{"compound": "rhombohedral Mn₃CdSe₂Te₂", "space_group": "R3m", "method": "hybrid DFT (HSE06)", "remark": "not the ground state", "largest local spin magnetic moment μ_spin [μB]": 4.672}
{"compound": "orthorhombic ZnMgTe₂", "space_group": "Pmn2₁", "system": "ε_[100] = +2%, uniaxial", "method": "DD-RSH-CAM", "calculated bandgap energy [eV]": 2.79}
{"compound": "B2Se3", "space_group": "P3121", "method": "DFT (LDA)", "hole conductivity effective mass (directional harmonic mean) [mₑ]": 1.208}
{"compound": "tetragonal CoW₄Ta₅", "space_group": "P4/mmm", "method": "DFT-PBEsol", "lowest zone-centre optic mode frequency (negative when imaginary) [cm^-1]": 39.30}
{"compound": "TiNiCuAl", "space_group": "P-3m1", "method": "SevenNet-0 (machine-learned potential)", "volume [Å³ per atom]": 13.8}
{"compound": "tetragonal CoFeTi₂", "space_group": "P4/mmm", "method": "rMS-RPBEl", "DOS near EF (about ±0.2 eV) [states/eV per atom]": 0.518, "average electron speed at the Fermi level [10⁵ m/s]": 3.568, "spin polarization P close to the Fermi level [%]": 56.33, "largest local spin magnetic moment μ_spin [μB]": 1.097}
{"compound": "orthorhombic InB₆N₄P₃", "space_group": "Imm2", "method": "DFT-PBEsol", "formation enthalpy [eV/atom]": -0.28}
{"compound": "tetragonal SnCdCu₂Te₄", "space_group": "I4̄2m", "system": "-1.2% biaxial strain parallel to (110)", "method": "MACE-MPA-0 (machine-learned potential)", "E_strain [meV/atom]": 2.050, "mean biaxial stress (tension positive) [GPa]": -0.877}
{"compound": "Hf3Rh2PdAl3", "space_group": "P-62m", "method": "DFT (LDA)", "calculated bandgap energy [eV]": 0.00}
{"compound": "rhombohedral Mo₂Sb₃", "space_group": "R3̄c", "method": "DFT-PBEsol", "formation enthalpy [eV/atom]": 0.21}
{"compound": "trigonal Si₃C₂Sn", "space_group": "P3m1", "method": "hybrid DFT (HSE06)", "lowest zone-centre optic mode frequency (negative when imaginary) [cm^-1]": 68.06}
{"compound": "tetragonal InCu₂U₂", "space_group": "P4/mbm", "method": "DFT-PBEsol", "remark": "not the ground state; doubtful: differences from other cells or methods may come from unequal k-meshes, smearings or other settings", "largest local spin magnetic moment μ_spin [μB]": 2.117}
{"compound": "orthorhombic NbLu₃O₇", "space_group": "Pnma", "method": "DFT (r2SCAN)", "lowest zone-centre optic mode frequency (negative when imaginary) [cm^-1]": 37.21, "mean electronic dielectric constant ε∞": 4.517, "direction-averaged n(0)": 2.125}
{"compound": "L12 Co₃Ta", "space_group": "Pm3̄m", "system": "ε_[111] = +3%, uniaxial", "method": "EAM (force field)", "E_strain [meV/atom]": 10.01, "uniaxial stress σ (positive in tension) [GPa]": 8.707}
{"compound": "monoclinic C₁₀H₄Br₄N₂", "space_group": "Cc", "system": "under 2 GPa", "method": "HSE06+D3(BJ)", "lowest zone-centre optic mode frequency (negative when imaginary) [cm^-1]": 40.74}
{"compound": "cubic Mn₇Si", "space_group": "Fm3̄m", "method": "PET-OMat-S (machine-learned potential)", "volume [Å³ per atom]": 11.6}
{"compound": "hexagonal PbRbAs", "space_group": "P6₃mc", "method": "DFT-PBEsol", "volume [Å³ per atom]": 34.6}
{"compound": "Sr5CaAl4", "space_group": "P4/mmm", "method": "DFT-PBEsol", "formation enthalpy [eV/atom]": -0.07}
{"compound": "Hg3MgS2Se2", "space_group": "Cmm2", "method": "revM11", "calculated bandgap energy [eV]": 5.35}
{"compound": "trigonal ZnMg₅Se₃Te₃", "space_group": "P3m1", "system": "+1.5% biaxial strain parallel to (112̄0), zero out-of-plane strain", "method": "hybrid DFT (HSE06)", "CBM effective mass [mₑ]": 0.19}
{"compound": "triclinic La₄GeP₂Se", "space_group": "P1̄", "method": "PET-OMat-S (machine-learned potential)", "shear modulus (VRH average) [GPa]": 34.48, "Hill Young's modulus EH [GPa]": 87.75, "highest Γ-point phonon frequency of the simulation cell [cm^-1]": 244.7, "total-energy difference E − E(ordered P2/m) [meV/atom]": 11.61, "Poisson's ratio (Voigt–Reuss–Hill average)": 0.273, "aggregate compressional wave velocity VP [km/s]": 4.450}
{"compound": "tetragonal Sn₂ZrHfAs₂", "space_group": "P4mm", "method": "DFT (r2SCAN)", "DOS near EF (about ±0.4 eV) [states/eV per atom]": 0.413}
{"compound": "rhombohedral HgCd₄Se₂Te₃", "space_group": "R3m", "system": "under 1 GPa", "method": "hybrid DFT (HSE06)", "(V − V0)/V0 [%]": -2.153}
{"compound": "hexagonal Mo₂WTaSe₈", "space_group": "P6̄m2", "system": "-1.5% biaxial strain parallel to (0001)", "method": "DFT (r2SCAN)", "DOS near EF (about ±0.4 eV) [states/eV per atom]": 0.214}